{"compound": "Ca2Bi10O17", "space_group": "P1", "method": "r²SCAN+rVV10", "crystal density [g/cc]": 8.38, "energy above the lowest-energy combination of other phases [meV per atom]": 38, "atomisation energy per atom [eV per atom]": 4.29}
{"compound": "Rb2LiAlF6", "space_group": "Fm-3m", "method": "r2SCAN", "crystal density [g/cc]": 4.02, "energy above the lowest-energy combination of other phases [meV per atom]": 20, "atomisation energy per atom [eV per atom]": 4.64}
{"compound": "MgZr3Zn4", "space_group": "I4/mmm", "method": "r2SCAN", "crystal density [g/cc]": 6.50, "energy above the lowest-energy combination of other phases [meV per atom]": 13, "total DOS at the Fermi energy [per eV per atom]": 0.34}
{"compound": "AuPdCa4", "space_group": "C2/c, No. 15", "method": "r2SCAN", "crystal density [g/cc]": 4.38, "energy above the lowest-energy combination of other phases [meV per atom]": 18, "atomisation energy per atom [eV per atom]": 3.22, "total DOS at the Fermi energy [per eV per atom]": 0.53}
{"compound": "MgHgGe2P4", "space_group": "I-4", "method": "r²SCAN+rVV10", "crystal density [g/cc]": 4.67, "energy above the lowest-energy combination of other phases [meV per atom]": 48, "atomisation energy per atom [eV per atom]": 3.31}
{"compound": "IrMgY4", "space_group": "F-43m, No. 216", "method": "r2SCAN", "crystal density [g/cc]": 5.79, "energy above the lowest-energy combination of other phases [meV per atom]": 1, "atomisation energy per atom [eV per atom]": 4.66, "total DOS at the Fermi energy [per eV per atom]": 1.02}
{"compound": "Nb3N2", "space_group": "Immm", "method": "r2SCAN", "crystal density [g/cc]": 8.23, "energy above the lowest-energy combination of other phases [meV per atom]": 95, "atomisation energy per atom [eV per atom]": 6.83, "total DOS at the Fermi energy [per eV per atom]": 0.54}
{"compound": "ferroelectric LiTaO3", "space_group": "R3c", "method": "r²SCAN+rVV10", "crystal density [g/cc]": 7.53, "energy above the lowest-energy combination of other phases [meV per atom]": -38, "atomisation energy per atom [eV per atom]": 6.68, "experiment": "density 7.45 g/cm³ (trigonal, single crystal, 298 K)"}